Computed values

r2SCAN+rVV10 on rescaled rev-vdW-DF2 geometries gives an atomic H adlayer on the Si-terminated Mo3Si(110) surface (10.3 H/nm²) (remark: the same calculation in rev-vdW-DF2 missed its lab check on pure metals) an average adsorption energy per H atom with respect to ½ H2(g), negative for exothermic adsorption of -0.18 eV.